First-principles data

crystal, space group, method, remark, K/μ, vl [km/s], transverse sound velocity [km/s], Debye-averaged speed of sound [km/s], Debye temperature θD [K], minimum lattice thermal conductivity [W m-1 K-1]
AgGeLa3Te7, "P6_3, #173", r2SCAN+rVV10, -, 1.92, 3.46, 1.92, 2.14, 201, 0.41
Ca2La, "Cmcm, #63", r²SCAN, "metallic, and in good metals electrons carry most of the heat", 1.71, 3.45, 1.98, 2.20, 189, 0.35
Ga4La2MgNi3, "P-4m2, #115", r²SCAN, "metallic, and in good metals electrons carry most of the heat", 3.01, 4.38, 2.10, 2.36, 265, 0.68
Ga8RhY2, "P4/mmm, #123", r²SCAN, "metallic, and in good metals electrons carry most of the heat", 1.74, 4.69, 2.68, 2.97, 336, 0.80
BeCu2GeTe4, "I-4, #82", r2SCAN+rVV10, -, 1.91, 4.14, 2.30, 2.56, 260, 0.57